We ran revPBE on rock-salt scandium(III) nitride (001) in No. 225 (20.1 Å slab) (remark: doubtful: it includes the strain energy of another functional's geometry) and found that its E_surf is 0.97 J m-2.

We ran PBEsol on the (010) surface of Hf2V2CN3 in C2/m (6.1 Å film) and found that its E_surf is 2.78 J m-2.

When Ga₃As₂Sb (010) in No. 44 (6.2 Å slab) is calculated with MACE-MPA-0 (machine-learned potential), the E_surf is 0.58 J m-2.

We ran LDA on tetragonal chromium monoboride (110) (6.1 Å slab) (remark: doubtful: it includes the strain energy of another functional's geometry) and found that its E_surf is 3.55 J m-2.

We ran vdW-DF-C09 on ordered Hf₀.₅Ti₀.₅Si₂ (010) in No. 38 (7.2 Å slab) (remark: doubtful: it includes the strain energy of another functional's geometry) and found that its E_surf is 2.37 J m-2.

We ran revPBE on the (110) surface of BaSrO2 in P4/mmm (5.4 Å film) and found that its E_surf is 0.36 J m-2.

When NaCrSe₂ (112̄0) in No. 166 (3.7 Å slab) is calculated with PET-OMat-S (machine-learned potential), the E_surf is 0.39 J m-2.

When the (100) surface of CoNiSi2 in Pmn21 (4.7 Å film) is calculated with PBEsol, the E_surf is 2.28 J m-2.

We ran r2SCAN on LiAg₃ (101̄1) in No. 194 (10.1 Å slab) and found that its E_surf is 0.91 J m-2.

We ran PBE+D3(BJ) on β-gallia (100) (17.7 Å slab) (remark: doubtful: it includes the strain energy of another functional's geometry) and found that its E_surf is 0.77 J m-2.

We ran PW91 on MgHf₂O₅ (010) in No. 63 (10.3 Å slab) (remark: doubtful: it includes the strain energy of another functional's geometry) and found that its E_surf is 1.65 J m-2.

We ran revPBE on the (100) surface of AgCu2Sn in Pmn21 (8.9 Å film) (remark: doubtful: it includes the strain energy of another functional's geometry) and found that its E_surf is 0.65 J m-2.